Simulation summary

Mo5P6 in P-6m2, no. 187 was studied in r²SCAN, where its bulk modulus B0 equals 207 GPa.

Within r²SCAN, Cu17IrP9 in I-4m2, no. 119 is found to have a bulk modulus B0 of 134 GPa.